Formula & Symmetry & Functional & Shear modulus [GPa] & Young's modulus (Y) [GPa] & Poisson ratio & Volumetric mass density [g/cc] & K [GPa] & Universal anisotropic index \\
\hline
Ba2ScVO6 & Fm-3m & r²SCAN & 103 & 256 & 0.24 & 5.95 & 165 & 0.03 \\